Sr2PbSnO6 [P21/c] by DFT-HSE06 → minimum first-shell coordination distance d_min of Sn 2.064 Å, maximum first-shell bond length around tin 2.068 Å
Pb2HgSn3Se6 [C2/m] by DFT-r2SCAN → minimum first-shell coordination distance d_min of Sn 2.711 Å, maximum first-shell bond length around tin 3.483 Å
PbSnSSe [P2/m] by DFT-r2SCAN → minimum first-shell coordination distance d_min of Sn 2.965 Å, maximum first-shell bond length around tin 2.969 Å
In8SnPb [C2/m] by DFT-r2SCAN → minimum first-shell coordination distance d_min of Sn 3.279 Å, maximum first-shell bond length around tin 3.849 Å
Si6GeCSn4 [C2] by DFT-r2SCAN → minimum first-shell coordination distance d_min of Sn 2.280 Å, maximum first-shell bond length around tin 2.620 Å
SnTaNbO6 [Cm], +1% biaxial strain in the (001) plane, other dimensions held by DFT-HSE06 (remark: doubtful: a control may not isolate what it is meant to, or may not be quite as described) → minimum first-shell coordination distance d_min of Sn 2.158 Å
SnSeS4 [P2/m] by r2SCAN+rVV10 → minimum first-shell coordination distance d_min of Sn 2.561 Å, maximum first-shell bond length around tin 2.565 Å